We ran HISS on oxygen vacancy in amorphous InGaZnO₄ (cooling rate 3 K/ps) (168-atom sample no. 1) (remark: a learned potential made the glass; not checked against measurements; corrected for the glass's own relaxation) and found that its E_c − E(+2/0), lowest-energy site for each charge state is 0.04 eV.